We ran TPSS on Ni₂GaAl (Fm-3m) and found that its density of states within about 0.2 eV of the Fermi level is 0.420 states/eV per atom and its mean Fermi velocity is 7.241 10⁵ m/s.